Calculations on a neutral Ta-on-Zr antisite in ZrTaS2Te2 (space group P3m1) (24-atom cell) with r2SCAN+D3(BJ) yield an avg. 1NN radial relaxation around the defect (+ outward, − inward) of -0.106 angstrom and a maximum atomic displacement in the host lattice of 0.109 angstrom.
Calculations on a Ga_Hg center in HgGeTe (space group P3m1, No. 156) (Ga doping level: 25%) with r2SCAN meta-GGA yield a DOS within ~0.4 eV of E_F of 0.320 states/eV per atom.
With r2SCAN+D3(BJ), we obtain for a sheet of WMoS3Se (space group Cm) (5 layers) (remark: doubtful) a vacuum work function of 5.80 eV.
With GAM, we obtain for ordered In₀.₆Ga₀.₄As₀.₁P₀.₅Sb₀.₄ (space group C2, No. 5) an atomic volume of 28.8 Å3/atom.
Calculations on a neutral Va_Ba center in barium palladium telluride (BaPdTe) (space group P6₃/mmc, No. 194) (24 atoms per supercell, pure elements as reference) with PET-OMat-S (machine-learned potential) yield a formation enthalpy of 3.43 eV.
With HISS, we obtain for the Cd₄MnS₄Se (100) surface (space group I4̄, No. 82) (9.2 Å thick film) a largest atomic spin magnetic moment of 4.467 μB.
Calculations on a Sb_Zn center in titanium zinc nitride (Ti₂ZnN) (space group P6₃/mmc, No. 194) (1-in-8 replacement) with HSE06 hybrid DFT yield a substitutional energy of -1.16 eV.
Calculations on a neutral Va_La center (next to 10 Pt and 8 Zn) in La-Pt-Zn compound La₂Pt₅Zn₅ (space group Pmmm, No. 47) (24 atoms per supercell, pure elements as reference) with r2SCAN meta-GGA yield a formation enthalpy of 4.77 eV.